First-principles data

Quantum ESPRESSO (PBE, equivalent core) predicts that a surface with H3CO–Si(NH)(O)–S–Si–H dimers at a strain of +1.1% has a shift of the oxygen 1s core level of 0.75 eV and a ΔBE(Si 2p, left atom) of 2.98 eV. r2SCAN+rVV10 predicts that Ge9As [P3m1] has a volume of 22.4 Å^3/atom. GW (G0W0 from r2SCAN) gives TlIF6 [R-3] (start: r²SCAN) a theoretical VBM–CBM gap of 6.49 eV. r2SCAN gives the Sc-Co-Ni compound ScCoNi [R3m] (remark: the magnetic order is undecided) a maximum atomic magnetic moment μ_max of 1.66 Bohr magnetons, a net magnetization of 0.34 T, a magnitude of the spin polarisation of the Fermi-level density of states of 30 % and an E(lowest non-FM order) − E(FM) of 2 meV per magnetic atom. r2SCAN gives TbScNi2Sb2 (terbium scandium nickel antimonide) [P-4m2] an E_form of -0.98 eV atom⁻¹. r2SCAN (on a learned potential's structures, which DFT didn't relax again where its forces were small, with any size correction from that potential's own relaxations) predicts that DyPaO4 (dysprosium protactinium oxide) [P4/mmm] has an activation energy for interstitial copper hopping of 2.17 eV. PBE gives fcc La an E_form of 0.01 eV atom⁻¹. Experimentally, PbO2 (β, P42/mnm) has an optical gap of 1.7 eV. HSE06 predicts that PbO2 [Fm-3m] has a theoretical VBM–CBM gap of 0.00 eV. r2SCAN predicts that Ba2LaSbO6 [R-3] has an E_form of -2.86 eV atom⁻¹. HSE06 gives CrInO4Cl [C2/m] a theoretical lowest direct bandgap of 3.59 eV. r2SCAN+rVV10 gives BaPdAs [P63/mmc] an E_form of -1.07 eV atom⁻¹. Our DFT code (PBE) with saddles predicts that a layer of TiN (thickness 2 nm) with Sc atoms along the Σ = 5 (210) CSL boundaries has a log10 hours to failure of 2.78, a Cu solution energy of 0.803 eV, a Cu migration barrier of 0.928 eV and a GB energy of 1.66 J m-2. r2SCAN predicts that Mo3TcC4 [P-6m2] has a volume of 10.2 Å^3/atom. r2SCAN predicts that SrCaO2 [R-3m] has a magnetic moment of 0.00 μB per atom. r2SCAN+rVV10 gives NaLu2Os [Fm-3m] a magnetic moment of 0.00 μB per atom. RPBE predicts that a (100)-oriented surface of ScRhSb (scandium rhodium antimonide) [F-43m] has a RPBE dissociative adsorption energy of CH4 (adjacent fragments) of 0.72 eV.